Calculated properties

gold copper germanide Au4Cu4Ge (space group I4/mmm, No. 139), In substitutional on Au, 1/12 substitution
functional: hybrid DFT (HSE06)
DOS near EF (about ±0.4 eV): 0.240 states/eV per atom

HfZrCr4 (space group F-43m), Mo substituting for Cr, 1 in 16
functional: DFT (LDA)
DOS near EF (about ±0.4 eV): 0.795 states/eV per atom

MgYRh2Sn2 (space group C2/m)
functional: DFT (LDA)
DOS near EF (about ±0.4 eV): 0.507 states/eV per atom

strontium palladium germanide SrPdGe3 (space group I4mm, No. 107), neutral Sr vacancy, 25 atoms per supercell
functional: HSE03
DOS near EF (about ±0.4 eV): 0.342 states/eV per atom

keithconnite (Pd20Te7), B substitutional on Te (12-fold site), 1/7 substitution
functional: DFT (r2SCAN)
DOS near EF (about ±0.4 eV): 0.458 states/eV per atom

LaCu2Ga3 intermetallic (space group P6/mmm, No. 191), Sn substitutional on Ga, 1/18 substitution
functional: DFT (r2SCAN)
DOS near EF (about ±0.4 eV): 0.314 states/eV per atom

W2B (ditungsten boride) (space group I4/mcm, No. 140), Mn substitutional on W, 6.25% Mn-doped
functional: DFT-PBEsol
DOS near EF (about ±0.4 eV): 0.548 states/eV per atom
spin polarization ratio near the Fermi energy: -2.44 %
total magnetization of the cell: 1.544 μB
largest local spin magnetic moment μ_spin: 1.405 μB

TaGe2 (space group P3112), neutral Ta vacancy, 27-atom cell
functional: DFT (r2SCAN)
DOS near EF (about ±0.4 eV): 0.309 states/eV per atom